- wurtzite GaN (space group P63mc), Mn on Ga's site next to a vacancy of N, charge 0, spin 5/2, about Cs symmetry, nucleus: Ga with 4 N at 1.92 to 1.96 Å, 3.29 Å from the atom with the most spin, mean of 2 alike: HSE06 hybrid DFT (remark: the isotropic part lacks core polarization) gallium-69 contact hyperfine constant 9.66 MHz, axial hyperfine coupling constant b of ⁶⁹Ga (with A∥ = a + 2b) 0.65 MHz